When bond cleavage in C<sub>2</sub>H<sub>5</sub>* to yield CH<sub>3</sub>* and CH<sub>2</sub>* on the Si-terminated TiSi(210) slab (bulk cell with b < c < a) is calculated with r²SCAN+rVV10//rev-vdW-DF2 (remark: not checked against measurements), the reaction energy (each species adsorbed separately) is -0.04 eV.

When the reaction CH3C(O)2CHC(CH3)O* → CH3C(O)2CHC(CH2)O* + H* on Mo(110) is calculated with r²SCAN+rVV10//rev-vdW-DF2 (remark: not checked against measurements), the reaction energy (each species adsorbed separately) is -0.61 eV.

We ran optB88-vdW//rev-vdW-DF2 on CH<sub>2</sub>NH* dissociation into CH<sub>2</sub>* and NH* on Rh(111) (remark: not checked against measurements) and found that its reaction energy (each species adsorbed separately) is -0.19 eV.

We ran r²SCAN+rVV10//rev-vdW-DF2 on the surface reaction CH<sub>2</sub>C(O)CHC(CH<sub>2</sub>)O* + O* ⟶ CH<sub>2</sub>C(O)CHC(CH)O* + OH* on the Ru(0001) slab (remark: not checked against measurements) and found that its reaction energy (each species adsorbed separately) is 1.23 eV.

When the reaction CH2CCHCCH* → CH2CCHCC* + H* on Al/Rh-terminated RhAl(110) is calculated with RPBE//rev-vdW-DF2 (remark: not checked against measurements), the reaction energy (each species adsorbed separately) is 0.56 eV.

We ran optB88-vdW//rev-vdW-DF2 on splitting of chemisorbed CH<sub>3</sub> into adsorbed CH<sub>2</sub> and a hydrogen adatom on Si-terminated C54-type TiSi<sub>2</sub>(111) (remark: not checked against measurements) and found that its reaction energy (each species adsorbed separately) is 0.35 eV.

When the reaction O-H* + HfCp(OMe)3 → O-Hf(C5H5)(OMe)2* + MeOH (HfCp(OMe)3 = (cyclopentadienyl)trimethoxohafnium) on amorphous WO<sub>3</sub> with an OH density of 4.1 nm⁻², as a model of native W oxide (1.46 nm² supercell) is calculated with HSE06-D3(BJ)//r²SCAN+rVV10 (remark: not checked against measurements; one patch of a glass that a learned potential made), the reaction energy (from the separated reactants to the adsorbed products) is -1.84 eV, the reaction energy (from the separated reactants to the separated products) is -1.69 eV and the desorption energy of the gaseous product is 0.16 eV.

When the reaction SiI* + H* → HI* + Si* on Si-terminated tetragonal MoSi2(112) precovered with 7.3 Si per nm² (surface cell area 1.24 nm²) is calculated with optB88-vdW//rev-vdW-DF2 (remark: not checked against measurements; the surface itself rearranges; the layer rearranges into a lower form than its reference; an adsorbed state may be short-lived; the search may have missed a lower arrangement of the layer), the reaction energy (each species adsorbed separately) is 1.39 eV.

We ran optB88-vdW//r²SCAN+rVV10 on the reaction [C2H3O2]* + MoCl5 → Cl* + [C2H3O2]MoCl4* at a full inhibitor layer of acetic acid (bound by AcOH → C2H3O2* + ½ H2; 7.2 per nm²) on Pt (111), bare (1.67 nm² supercell) (remark: not checked against measurements; a product has no bond to the surface, and might desorb) and found that its reaction energy (from the separated reactants to the adsorbed products) is -1.35 eV.

When the reaction Ir(Cp)* → Ir* + (Cp)* on Ir(111) is calculated with rev-vdW-DF2 (remark: this method puts whole depositions too far uphill), the reaction energy (each species adsorbed separately) is 0.58 eV.

We ran optB88-vdW//rev-vdW-DF2 on the reaction CCHCHCHCC* → CHCHCHCC* + C* on Mo/N-terminated β-Mo2N(001) (remark: not checked against measurements) and found that its reaction energy (each species adsorbed separately) is -0.61 eV.

We ran r²SCAN+rVV10//rev-vdW-DF2 on TiBr4* + AlCl3* → AlBrCl3* + TiBr3* on Al3Ti(110) (Al termination) (remark: this method puts whole depositions too far uphill; may include the slab's own magnetism; the program warned about an electronic state) and found that its reaction energy (each species adsorbed separately) is 0.96 eV.